Calculated properties

Task: estimate the B2GP-PLYP-D3(BJ)//ωB97X-D3(BJ) result for the gas-phase ion-pair formation e⁻ + MnO → Mn⁺ + O⁻ + e⁻ (remark: not checked against measurements).
Answer: thermochemical threshold energy at 0 K 9.21 eV

Q: What does DFT-r2SCAN give for a Zn atom (bonded to 4 O; 3.47 Å from the defect) at interstitial H (charge +1; as a hydroxyl; nearest metals Zn at 2.3 Å, Ga at 2.4 Å, Zn at 2.8 Å, Zn at 2.9 Å and Zn at 3.1 Å) in low-density a-InGaZnO4 (ρ = 5.53 g/cm³) (remark: such values missed their lab check; a learned potential made the glass)?
A: The quadrupole coupling C_Q of ⁶⁷Zn is -18.3 MHz and the field-gradient asymmetry η is 0.77.

Q: What does RPBE on rescaled r2SCAN geometries give for a free-standing 0.46 nm diameter [110] nanowire of PtAl [P213] (8 atoms per repeat, as Al4Pt4) (remark: this method missed its lab check on elements' work functions; partly reconstructed from the ideal cut; counted from a Fermi level inside its gap)?
A: The work function is 4.42 eV.

Q: What does ωB97M-V//ωB97X-D3(BJ) give for the gas-phase dissociation LaH3⁻ → LaH2 + H⁻ (remark: not checked against measurements)?
A: The dissociation energy at 0 K is 2.96 eV.